DFT results

K3Rb3H4Br2 (C2) by PET-MAD-S 1.6 (machine-learned potential) => lowest ω_opt(Γ) (< 0 if imaginary) 27.29 cm^-1
Mn₂CoZnC (P4/mmm, No. 123) by DFT (PBEsol) => lowest ω_opt(Γ) (< 0 if imaginary) 150.8 cm^-1
SrHg₂P₂ (P-3m1, No. 164) by PET-MAD-S 1.6 (machine-learned potential) => lowest ω_opt(Γ) (< 0 if imaginary) 45.32 cm^-1
BaLaTi₂O₆ (P4/mmm, No. 123) by SevenNet-l3i5 (machine-learned potential) => lowest ω_opt(Γ) (< 0 if imaginary) 43.87 cm^-1
Sr2MgSO6 (Fm-3m) by DFT (PBEsol) => lowest ω_opt(Γ) (< 0 if imaginary) 137.9 cm^-1, average ε∞ 3.792, mean long-wavelength refractive index 1.947, birefringence Δn (ne − no) 0.000
Ag₃SO₄F (P-43m, No. 215) by SevenNet-0 (machine-learned potential) => lowest ω_opt(Γ) (< 0 if imaginary) 30.20 cm^-1
Fe₅Pt₄Ni (Pmmm, No. 47) by DFT (LDA) => lowest ω_opt(Γ) (< 0 if imaginary) 45.29 cm^-1
YPt₃Ge (P4mm, No. 99) by hybrid DFT (HSE06) => lowest ω_opt(Γ) (< 0 if imaginary) 82.66 cm^-1
SnSi3O6 (R3) by rev-vdW-DF2 => lowest ω_opt(Γ) (< 0 if imaginary) 142.8 cm^-1
Mn₂P (P6₃/mmc, No. 194) by HISS => lowest ω_opt(Γ) (< 0 if imaginary) 106.8 cm^-1
Fe₃PdPtNi₇ (Pmmm, No. 47) by DFT (PBEsol) => lowest ω_opt(Γ) (< 0 if imaginary) 94.18 cm^-1
Fe2NiPtGe8 (Immm) by SevenNet-l3i5 (machine-learned potential) => lowest ω_opt(Γ) (< 0 if imaginary) -48.29 cm^-1
TaMo₃O₈ (R-3, No. 148) by SevenNet-0 (machine-learned potential) => lowest ω_opt(Γ) (< 0 if imaginary) -284.0 cm^-1
ZrS₂, free-standing 2D crystal by CHGNet 0.3.0 (machine-learned potential) => lowest ω_opt(Γ) (< 0 if imaginary) 137.2 cm^-1
Hf₄GaGeC₂ (P-6m2, No. 187) by MACE-MPA-0 (machine-learned potential) => lowest ω_opt(Γ) (< 0 if imaginary) 55.11 cm^-1
C₂H₄Bi₄ (Cc, No. 9) by rVV10 => lowest ω_opt(Γ) (< 0 if imaginary) 16.43 cm^-1
ZrCrAl₆ (P4/mmm, No. 123) by PET-OMat-S (machine-learned potential) => lowest ω_opt(Γ) (< 0 if imaginary) 140.9 cm^-1
Sr₂ZnPAs (Cmc2₁, No. 36) by DFT (PBEsol) => lowest ω_opt(Γ) (< 0 if imaginary) 76.15 cm^-1
Ag₂Cu₅ (R-3m, No. 166) by EAM (force field) => lowest ω_opt(Γ) (< 0 if imaginary) 41.08 cm^-1
CuAsSe₄ (I4₁md, No. 109) by PET-OMAD-S (machine-learned potential) => lowest ω_opt(Γ) (< 0 if imaginary) -75.61 cm^-1
C16H15 (P-1), at 2 GPa by rVV10 => lowest ω_opt(Γ) (< 0 if imaginary) 65.31 cm^-1
RbGeCl₃ (R-3, No. 148) by PET-OMat-S (machine-learned potential) => lowest ω_opt(Γ) (< 0 if imaginary) 28.67 cm^-1
antiperovskite Ba₃SnO, +3% uniaxial deformation along [001] by MACE-MPA-0 (machine-learned potential) => lowest ω_opt(Γ) (< 0 if imaginary) 39.01 cm^-1
2H-AgGaO₂ by DFT (PBEsol) => lowest ω_opt(Γ) (< 0 if imaginary) 39.63 cm^-1
W₂NbAl₅ (I4/mmm, No. 139) by DFT (PBEsol) => lowest ω_opt(Γ) (< 0 if imaginary) 97.93 cm^-1
LaCrC₂ (Amm2, No. 38) by PET-OMat-S (machine-learned potential) => lowest ω_opt(Γ) (< 0 if imaginary) 137.9 cm^-1
Hf₂CTe (P6₃/mmc, No. 194) by DFT (PBEsol) => lowest ω_opt(Γ) (< 0 if imaginary) 67.86 cm^-1
C₁₄H₂₂Cl₂Cu₂N₄O₂ (P-1, No. 2), at p = 4 GPa by r²SCAN+D3(BJ) => lowest ω_opt(Γ) (< 0 if imaginary) 40.45 cm^-1
Sc₂RuNi (P4/mmm, No. 123) by PET-OMat-S (machine-learned potential) => lowest ω_opt(Γ) (< 0 if imaginary) 139.4 cm^-1
Ti5W4Ir (P4/mmm) by DFT (PBEsol) => lowest ω_opt(Γ) (< 0 if imaginary) 46.77 cm^-1
Co₄Pt₃ (I4/mmm, No. 139) by DFT (PBEsol) => lowest ω_opt(Γ) (< 0 if imaginary) 67.47 cm^-1
Ru3NiSi4 (R3) by SevenNet-0 (machine-learned potential) => lowest ω_opt(Γ) (< 0 if imaginary) 93.45 cm^-1